Compound & Symmetry & Case & Theory & Remark & A$_{iso}$(⁵¹V) [MHz] & b(⁵¹V) (A$_{∥}$ = a + 2b) [MHz] \\
\hline
4H-silicon carbide & P6$_{3}$mc, hexagonal & P-on-Si substitution adjacent to a vanadium-on-Si substitution, 4H polytype, charge 0, spin 1, on the quasi-cubic site of Si and the quasi-cubic site of Si, about C1 symmetry, nucleus: V with 4 C at 2.01 to 2.06 Å, part of the defect and with the most spin & DD-PBE0 on HSE06 geometries & transition-metal guests' couplings missed their lab check; the orbital term is left out, and may be large & -66.2 & 7.79 \\
diamond cubic silicon & - & substitutional Au adjacent to interstitial vanadium, charge -1, spin 3/2, about C3v symmetry, nucleus: V with 9 Si at 2.49 to 2.72 Å and 1 Au at 2.61 Å, part of the defect and with the most spin & HSE06 & transition-metal guests' couplings missed their lab check; sensitive to the k-mesh; rough, as it's sensitive to the k-mesh; the orbital term is left out, and may be large & -19.2 & -5.63 \\